DFT results

GGA-PBEsol predicts that the (100) face of Al5PAs4 (I-4) (film thickness 4.5 Å) has a VBM depth below vacuum of 5.61 eV.
GGA-PBEsol predicts that the (110) surface of Al2PAs (Pmn21) (13.6 Å film) has a VBM depth below vacuum of 5.50 eV.
LAK gives the (0001) face of β-silicon nitride (P63/m) (film thickness 7.3 Å) a VBM depth below vacuum of 6.02 eV.
PBE+D3(BJ) predicts that a sheet of Sn2GeSe6 has a VBM depth below vacuum of 5.75 eV.
GGA-PBE gives a two-dimensional (2D) nanosheet of 1T-platinum diselenide (P-3m1) (layer count 1) a VBM depth below vacuum of 5.56 eV.
r²SCAN predicts that a (100)-oriented slab of GaAlO3 (~12 Å thick, indexed on the ordered crystal's axes) has a VBM depth below vacuum of 7.17 eV.
HSE06@PBE gives the (110) face of potassium chloride (film thickness 8.8 Å) a VBM depth below vacuum of 6.83 eV. Experimentally, KCl (Fm-3m) has an ionisation energy of 8.72 eV (photoelectric threshold).
DFT-LDA predicts that a two-dimensional (2D) nanosheet of tetradymite (Bi2Te2S) (layer count 1) has a VBM depth below vacuum of 5.53 eV.
HSEsol predicts that a sheet of MoSTe (R3m) (2 layers) (remark: doubtful) has a VBM depth below vacuum of 3.69 eV.
GGA-PBE predicts that the (11-20) surface of Ga2Al2SbAs3 (R3m) (10.4 Å film) has a VBM depth below vacuum of 4.91 eV.
GGA-PBEsol predicts that the (11-20) surface of Rb2PdC2 (P-3m1) (8.0 Å film) has a VBM depth below vacuum of 2.78 eV.
LAK predicts that the (100) face of InGaS2 (Pmn21) (film thickness 7.6 Å) has a VBM depth below vacuum of 6.04 eV.
HSEsol gives the (001) face of scheelite-type NaO4I (film thickness 11.4 Å) a VBM depth below vacuum of 9.59 eV.
GGA-PBEsol predicts that the (110) face of zinc silicate phase II (film thickness 9.9 Å) has a VBM depth below vacuum of 7.73 eV.
GGA-PBE predicts that the (11-20) face of potassium chromium disulfide (R-3m) (film thickness 5.4 Å) has a VBM depth below vacuum of 2.92 eV.
GGA-PBE predicts that the (11-20) face of LiCuHBr (R3m) (film thickness 3.8 Å) has a VBM depth below vacuum of 5.27 eV.